First-principles data

Within DFT (r2SCAN), the (11-23) face of Hf6CN in P-31c is found to have a surface energy per unit area of 2.22 J/m^2.
NaAlGe5 in P1 was studied in hybrid DFT (HSE06), where its theoretical minimum direct energy gap equals 1.09 eV.
The (10-11) face of zinc gallate (ZnGa2O4) in R-3 was studied in DFT (r2SCAN), where its surface energy per unit area equals 1.30 J/m^2.
ordered Ge3Sb1.5As0.5 in Pm was studied in r²SCAN+rVV10, where its G equals 23 GPa and its E equals 58 GPa.